Simulation summary

compound; symmetry; functional; result
orthorhombic Cu₂MgIn₂S₅; C222; r2SCAN meta-GGA; "ρ 4.18 g cm⁻³; decomposition energy ΔEd (compound minus competing phases) 12 meV/atom; cohesive energy per atom 3.74 eV/atom"
orthorhombic SrZn₂As₂; Pnma; r2SCAN meta-GGA; "ρ 5.57 g cm⁻³; decomposition energy ΔEd (compound minus competing phases) 29 meV/atom; cohesive energy per atom 2.87 eV/atom"
tetragonal MnCo₅Al₆; P4/mmm; r2SCAN meta-GGA; "ρ 6.06 g cm⁻³; decomposition energy ΔEd (compound minus competing phases) 9 meV/atom; cohesive energy per atom 4.53 eV/atom; DOS at the Fermi level 0.30 per eV per atom"
hexagonal TmNb₂B₆; P6/mmm; r2SCAN meta-GGA; "ρ 7.90 g cm⁻³; decomposition energy ΔEd (compound minus competing phases) 19 meV/atom; DOS at the Fermi level 0.22 per eV per atom"
rhombohedral AlSiTe; R3̄m; r2SCAN meta-GGA; "ρ 3.62 g cm⁻³; decomposition energy ΔEd (compound minus competing phases) 2 meV/atom; cohesive energy per atom 3.82 eV/atom"
tetragonal Cd₃ZnS₄; I4̄2m; r2SCAN+rVV10; "ρ 4.70 g cm⁻³; decomposition energy ΔEd (compound minus competing phases) 8 meV/atom; cohesive energy per atom 3.07 eV/atom"
W2B3; Imm2; r2SCAN meta-GGA; "ρ 13.71 g cm⁻³; decomposition energy ΔEd (compound minus competing phases) 74 meV/atom; cohesive energy per atom 7.19 eV/atom; DOS at the Fermi level 0.25 per eV per atom"
Ti2MoAu; P4/mmm; r2SCAN meta-GGA; "ρ 9.94 g cm⁻³; decomposition energy ΔEd (compound minus competing phases) -34 meV/atom; cohesive energy per atom 4.98 eV/atom; DOS at the Fermi level 0.79 per eV per atom"
tetragonal Be₂PbSiP₄; I4̄; r2SCAN meta-GGA; "ρ 4.19 g cm⁻³; decomposition energy ΔEd (compound minus competing phases) 126 meV/atom; cohesive energy per atom 3.83 eV/atom"
orthorhombic YCoNi; Imma; r2SCAN meta-GGA; "ρ 7.45 g cm⁻³; decomposition energy ΔEd (compound minus competing phases) 60 meV/atom; cohesive energy per atom 4.69 eV/atom; DOS at the Fermi level 0.72 per eV per atom"
orthorhombic Zr₅B₆; Cmmm; r2SCAN meta-GGA; "ρ 6.22 g cm⁻³; decomposition energy ΔEd (compound minus competing phases) 49 meV/atom; cohesive energy per atom 6.78 eV/atom; DOS at the Fermi level 0.45 per eV per atom"
DyPd5Ge; P4/mmm; r2SCAN meta-GGA; "ρ 10.91 g cm⁻³; decomposition energy ΔEd (compound minus competing phases) -24 meV/atom; DOS at the Fermi level 0.14 per eV per atom"